Q: What does DFT-r2SCAN give for Ca3Pt2Zn3 (Pnma)?
A: The states at the Fermi level is 0.39 per eV per atom.

Task: estimate the DFT-r2SCAN result for La₂Pt₄Zn₃In (P-4m2).
Answer: states at the Fermi level 0.47 per eV per atom

Q: What does DFT-r2SCAN give for Sc₃CoAl (C2/m)?
A: The states at the Fermi level is 0.74 per eV per atom.

Task: estimate the DFT-r2SCAN result for SrPt₂In₂ (I4/mmm).
Answer: states at the Fermi level 0.50 per eV per atom

Q: What does DFT-r2SCAN give for HfRhGe₂ (Pbam)?
A: The states at the Fermi level is 0.53 per eV per atom.

Task: estimate the r2SCAN+rVV10 result for CoCrTe₄ (P2/m).
Answer: states at the Fermi level 0.50 per eV per atom

Task: estimate the DFT-r2SCAN result for Sc₂Fe₂C₃ (C2/m).
Answer: states at the Fermi level 0.33 per eV per atom

Task: estimate the DFT-r2SCAN result for ZrGa₂Al₃ (C2/c).
Answer: states at the Fermi level 0.34 per eV per atom

Q: What does DFT-r2SCAN give for YCo₃Ge₂ (P6/mmm)?
A: The states at the Fermi level is 0.39 per eV per atom.

Q: What does DFT-r2SCAN give for Ba₂Ag₃InAl₄ (P-4m2)?
A: The states at the Fermi level is 0.51 per eV per atom.

Q: What does DFT-r2SCAN give for Cr₅S₄ (I4/m)?
A: The states at the Fermi level is 0.57 per eV per atom.

Task: estimate the DFT-r2SCAN result for Y₂Cu₃AgAl₄ (P-4m2).
Answer: states at the Fermi level 0.44 per eV per atom

Q: What does DFT-r2SCAN give for MnZn₂ (I4/mmm)?
A: The states at the Fermi level is 0.36 per eV per atom.

Q: What does DFT-r2SCAN give for Pd4BiAs2 (P42/mnm)?
A: The states at the Fermi level is 0.34 per eV per atom.

Q: What does DFT-r2SCAN give for Sc₆Mg₇ (R-3m)?
A: The states at the Fermi level is 1.18 per eV per atom.

Task: estimate the DFT-r2SCAN result for V₃Ir₄Zn (P4/mmm).
Answer: states at the Fermi level 0.62 per eV per atom